Within r2SCAN, LaPdZn₃ (P6₃/mmc, #194) is found to have an interband ε2 (0.5 eV) of 63, an interband ε2 (0.75 eV) of 55, an interband ε2 (1 eV) of 47, an interband ε2 (1.25 eV) of 40, an interband ε2 (1.5 eV) of 27 and an interband ε2 (2 eV) of 18. La4Zn3Si (P4/mmm) was studied in r2SCAN, where its interband ε2 (0.5 eV) equals 78, its interband ε2 (0.75 eV) equals 49, its interband ε2 (1 eV) equals 35, its interband ε2 (1.25 eV) equals 34, its interband ε2 (1.5 eV) equals 26 and its interband ε2 (2 eV) equals 22. Within r2SCAN, Sc6PtAg5 (Immm) is found to have an interband ε2 (3 eV) of 7.7 and an interband ε2 (5 eV) of 6.7. Within r2SCAN, Ca₄Au₃As (I4/mmm, #139) is found to have an interband ε2 (0.5 eV) of 25, an interband ε2 (0.75 eV) of 8.2, an interband ε2 (1 eV) of 6.8, an interband ε2 (1.25 eV) of 11, an interband ε2 (1.5 eV) of 16 and an interband ε2 (2 eV) of 22. Within r2SCAN, ordered Hf₀.₅Zr₀.₅P (P6₃mc, #186) is found to have an interband ε2 (3 eV) of 9.2 and an interband ε2 (5 eV) of 9.8. Ag₅CuSe₄ (Immm, #71) was studied in r2SCAN, where its interband ε2 (3 eV) equals 10 and its interband ε2 (5 eV) equals 7.2. BaMnGa₃ (Pm3̄m, #221) was studied in r2SCAN, where its interband ε2 (0.5 eV) equals 30, its interband ε2 (0.75 eV) equals 29, its interband ε2 (1 eV) equals 21, its interband ε2 (1.25 eV) equals 22, its interband ε2 (1.5 eV) equals 17 and its interband ε2 (2 eV) equals 16. Within r2SCAN, PdPt₅ (P4/mmm, #123) is found to have an interband ε2 (3 eV) of 10 and an interband ε2 (5 eV) of 4.5. Sr₂Pd₄SnSb₃ (P4̄m2, #115) was studied in r2SCAN, where its interband ε2 (3 eV) equals 5.9 and its interband ε2 (5 eV) equals 7.2. Within r2SCAN, Sc3MnGa2 (Cmmm) is found to have an interband ε2 (3 eV) of 14 and an interband ε2 (5 eV) of 8.7. Within r2SCAN, Cu₂PdSiS₄ (I4̄2m, #121) is found to have an interband ε2 (3 eV) of 0.30 and an interband ε2 (5 eV) of 9.2. Within r2SCAN+rVV10, Ba₂PdPt₃Bi₄ (P4̄m2, #115) is found to have an interband ε2 (0.5 eV) of 64, an interband ε2 (0.75 eV) of 35, an interband ε2 (1 eV) of 22, an interband ε2 (1.25 eV) of 22, an interband ε2 (1.5 eV) of 15 and an interband ε2 (2 eV) of 9.7. Within r2SCAN, Sc2AgSn (Fm-3m) is found to have an interband ε2 (0.5 eV) of 28, an interband ε2 (0.75 eV) of 23, an interband ε2 (1 eV) of 27, an interband ε2 (1.25 eV) of 28, an interband ε2 (1.5 eV) of 27 and an interband ε2 (2 eV) of 14. Within r2SCAN, YMgPd₄Al₂ (R3̄m, #166) is found to have an interband ε2 (0.5 eV) of 104, an interband ε2 (0.75 eV) of 31, an interband ε2 (1 eV) of 20, an interband ε2 (1.25 eV) of 19, an interband ε2 (1.5 eV) of 18 and an interband ε2 (2 eV) of 5.7. V₅W₄Al (P4/mmm, #123) was studied in r2SCAN, where its interband ε2 (0.5 eV) equals 114, its interband ε2 (0.75 eV) equals 88, its interband ε2 (1 eV) equals 54, its interband ε2 (1.25 eV) equals 47, its interband ε2 (1.5 eV) equals 34 and its interband ε2 (2 eV) equals 23. Within r2SCAN, HfTcSn (I4/mmm, #139) is found to have an interband ε2 (3 eV) of 22 and an interband ε2 (5 eV) of 13. Ba₄AgIn₂ (I4/mmm, #139) was studied in r2SCAN, where its interband ε2 (3 eV) equals 7.0 and its interband ε2 (5 eV) equals 3.0. Within r2SCAN, ordered Hf₁.₅Zr₂.₅N (Ibam, #72) is found to have an interband ε2 (0.5 eV) of 90, an interband ε2 (0.75 eV) of 57, an interband ε2 (1 eV) of 37, an interband ε2 (1.25 eV) of 29, an interband ε2 (1.5 eV) of 24 and an interband ε2 (2 eV) of 16. Within r2SCAN, PdCu₄Zn₄ (I4/mmm, #139) is found to have an interband ε2 (0.5 eV) of 45, an interband ε2 (0.75 eV) of 18, an interband ε2 (1 eV) of 8.4, an interband ε2 (1.25 eV) of 4.5, an interband ε2 (1.5 eV) of 3.5 and an interband ε2 (2 eV) of 3.7. WNi₂Ir (I4̄m2, #119) was studied in r2SCAN, where its interband ε2 (0.5 eV) equals 38, its interband ε2 (0.75 eV) equals 40, its interband ε2 (1 eV) equals 38, its interband ε2 (1.25 eV) equals 36, its interband ε2 (1.5 eV) equals 34 and its interband ε2 (2 eV) equals 31. BaIrGa₄ (Pmma, #51) was studied in r2SCAN, where its interband ε2 (3 eV) equals 13 and its interband ε2 (5 eV) equals 8.4. Within r2SCAN, Y₂Ir₃AuSi₄ (P4̄m2, #115) is found to have an interband ε2 (0.5 eV) of 62, an interband ε2 (0.75 eV) of 56, an interband ε2 (1 eV) of 36, an interband ε2 (1.25 eV) of 29, an interband ε2 (1.5 eV) of 19 and an interband ε2 (2 eV) of 12. Within r2SCAN, YGeSb (Cmcm, #63) is found to have an interband ε2 (0.5 eV) of 44, an interband ε2 (0.75 eV) of 39, an interband ε2 (1 eV) of 32, an interband ε2 (1.25 eV) of 23, an interband ε2 (1.5 eV) of 17 and an interband ε2 (2 eV) of 14. Within r2SCAN, Cu₂AuGa (P4/mmm, #123) is found to have an interband ε2 (0.5 eV) of 37, an interband ε2 (0.75 eV) of 15, an interband ε2 (1 eV) of 9.6, an interband ε2 (1.25 eV) of 7.9, an interband ε2 (1.5 eV) of 8.9 and an interband ε2 (2 eV) of 13. Within r2SCAN, Ag₆SeF₅ (C2/m, #12) is found to have an interband ε2 (0.5 eV) of 4.6, an interband ε2 (0.75 eV) of 1.1, an interband ε2 (1 eV) of 2.3, an interband ε2 (1.25 eV) of 3.1, an interband ε2 (1.5 eV) of 3.1 and an interband ε2 (2 eV) of 2.7. Within r2SCAN, Y₃ScP₄ (Cmmm, #65) is found to have an interband ε2 (3 eV) of 9.7 and an interband ε2 (5 eV) of 7.8. Within r2SCAN, Y₄Ag₂AuAl (R3̄m, #166) is found to have an interband ε2 (0.5 eV) of 69, an interband ε2 (0.75 eV) of 36, an interband ε2 (1 eV) of 21, an interband ε2 (1.25 eV) of 16, an interband ε2 (1.5 eV) of 13 and an interband ε2 (2 eV) of 11. Ba₂Sr₂Ga₃ (C2/m, #12) was studied in r2SCAN, where its interband ε2 (0.5 eV) equals 43, its interband ε2 (0.75 eV) equals 39, its interband ε2 (1 eV) equals 28, its interband ε2 (1.25 eV) equals 20, its interband ε2 (1.5 eV) equals 20 and its interband ε2 (2 eV) equals 12. Within r2SCAN, Ni₃Au₂Zn₄ (C2/m, #12) is found to have an interband ε2 (0.5 eV) of 62, an interband ε2 (0.75 eV) of 34, an interband ε2 (1 eV) of 35, an interband ε2 (1.25 eV) of 23, an interband ε2 (1.5 eV) of 19 and an interband ε2 (2 eV) of 14. Within r2SCAN, Sr2CaCu9 (R-3m) is found to have an interband ε2 (3 eV) of 7.1 and an interband ε2 (5 eV) of 5.4. Within r2SCAN, La₄PtAl₁₂ (Im3̄m, #229) is found to have an interband ε2 (0.5 eV) of 80, an interband ε2 (0.75 eV) of 49, an interband ε2 (1 eV) of 44, an interband ε2 (1.25 eV) of 37, an interband ε2 (1.5 eV) of 28 and an interband ε2 (2 eV) of 26. SrAgZn (Imm2) was studied in r2SCAN, where its interband ε2 (0.5 eV) equals 69, its interband ε2 (0.75 eV) equals 42, its interband ε2 (1 eV) equals 25, its interband ε2 (1.25 eV) equals 22, its interband ε2 (1.5 eV) equals 21 and its interband ε2 (2 eV) equals 17.